Calculated properties

ZnTi2N MAX phase, (10-11)-oriented surface, Zn-terminated, with Ti beneath / r²SCAN / work function: 3.72 eV